First-principles data

We ran r²SCAN on HSE06 geometries on N at the O position adjacent to Si at the Y position in cubic Y2O3 (Ia-3, cubic) (charge +3, spin 1/2, on the Y site with 6 O at a mean 2.28 Å, about C1 symmetry, nucleus: O with 1 Si at 1.66 Å and 3 Y at 2.35 to 2.59 Å, 2.61 Å from the atom with the most spin) and found that its ¹⁷O NQCC is -2.96 MHz and its integrated spin magnetization in the atom's Voronoi volume is 0.021 electrons. We ran r²SCAN on HSE06 geometries on Cd on Al's site in α-Al2O3 (R-3c) (charge 0, spin 1/2, about C1 symmetry, nucleus: O with 3 Al at 1.81 to 1.93 Å and 1 Cd at 2.06 Å, 2.99 Å from the atom with the most spin) and found that its ¹⁷O NQCC is 1.93 MHz and its integrated spin magnetization in the atom's Voronoi volume is 0.055 electrons. We ran r²SCAN on HSE06 geometries on Ga at the Si position adjacent to Ga at the Si position in α-quartz SiO2 (charge -1, spin 1/2, about C1 symmetry, nucleus: O with 1 Si at 1.58 Å and 1 Ga at 1.78 Å, 2.91 Å from the atom with the most spin) and found that its ¹⁷O NQCC is -4.78 MHz and its integrated spin magnetization in the atom's Voronoi volume is 0.037 electrons. We ran PBEsol on HSE06 geometries on N at the O position adjacent to Nb at the Hf position in monoclinic HfO2 (P21/c, monoclinic) (charge -1, spin 1/2, on the O site with 4 Hf at a mean 2.20 Å, about C1 symmetry, nucleus: O with 2 Hf at 2.01 to 2.14 Å and 1 Nb at 2.05 Å, 2.05 Å from the atom with the most spin) (remark: the sign means little, as η is near 1) and found that its ¹⁷O NQCC is -1.52 MHz. When Hf on Zr's site next to interstitial O in monoclinic ZrO2 (P21/c) (charge -1, spin 1/2, about C1 symmetry, nucleus: O with 2 O at 2.04 to 2.33 Å and 3 Zr at 2.11 to 2.35 Å, part of the defect and with the most spin) is calculated with r²SCAN on HSE06 geometries (remark: this charge is never the stable one), the ¹⁷O NQCC is -8.07 MHz and the integrated spin magnetization in the atom's Voronoi volume is 0.577 electrons. We ran r²SCAN on HSE06 geometries on C at the O position adjacent to Sc at the Hf position in ordered Hf0.5Zr0.5O2 (Pc, monoclinic) (polar orthorhombic phase, Hf and Zr in alternate (001) planes, charge 0, spin 1/2, on the O site with 2 Hf and 1 Zr at a mean 2.11 Å, about C1 symmetry, nucleus: O with 2 Zr at 2.12 to 2.25 Å, 1 Sc at 2.14 Å and 1 Hf at 2.21 Å, 2.75 Å from the atom with the most spin) (remark: this charge is never the stable one) and found that its ¹⁷O NQCC is -1.15 MHz and its integrated spin magnetization in the atom's Voronoi volume is 0.034 electrons.